First-principles data

Compound & Space group & Functional & Remark & Result \\
\hline
monoclinic Ti6C5 & C2/m, No. 12 & DFT (PBEsol) & - & lowest optical phonon at the zone centre (negative if imaginary) 267.4 cm⁻¹; electron-phonon coupling constant λ 0.221; electrons' mean free path at 300 K 12.23 nm \\
rhombohedral HgCdSSe & R3m, No. 160 & DFT (PBEsol) & - & volume 26.7 Å³ per atom \\
Lu4Se3S3 & Pmc21 & vdW-DF-C09 & - & theoretical band gap 0.57 eV \\
monoclinic Au2Ge2BiSb & Pm, No. 6 & HSEsol & doubtful: it relaxed to a cell whose proportions differ from the given one's by over 8% & theoretical band gap 0.00 eV \\